compound; symmetry; system; method; reflectance contrast between polarisations at 555 nm [points]
tetragonal Bi1 La2 O2; I4/mmm, #139; wavelength: 555, thickness: 200; PBEsol; 22
Sc6AsS5; C2/m; -; r²SCAN; 1
rhombohedral In1 S8 Zr4; R-3m, #166; -; r²SCAN; 10
monoclinic C5 Ir3 Sr4; C2/m, #12; -; r²SCAN; 14
tetragonal O2 Pr2 Sb1; I4/mmm, #139; -; r²SCAN; 22
trigonal Mo6 O17 Tl1; P-3m1, #164; -; r²SCAN; 2
monoclinic S2 Sc4 Se3; C2/m, #12; -; r²SCAN; 1
monoclinic Ge2 O12 Y5; C2/m, #12; -; r²SCAN; 4
orthorhombic La1 S4 Sc2; Cmcm, #63; -; r²SCAN; 6
orthorhombic K3 Te4 Tl4; Immm, #71; -; r²SCAN; 4
orthorhombic Mg1 O1 Y1; Cmce, #64; -; r²SCAN; 41
tetragonal Ba2 In1 O4; I4/mmm, #139; -; r²SCAN+rVV10; 22